Calculated properties

Si (Fd-3m), interstitial Ru in the core of the full 60° dislocation, Burgers vector 1/2⟨110⟩, line along ⟨110⟩, glide plane (111), core structure: glide set, with a 5/7 ring and its core atoms paired along the line, one defect per 15.4 Å of line by r2SCAN → distance between Ru and its closest neighboring atom at the core, charge 0 2.23 Å, Löwdin charge on Ru at the dislocation core in charge state 0 0.13 e, distance of the lowest-energy site from the dislocation core centre, charge state 0 1.4 Å, excess Voronoi cell volume in the defect-free core at its preferred segregation site (charge state 0) -0.6 %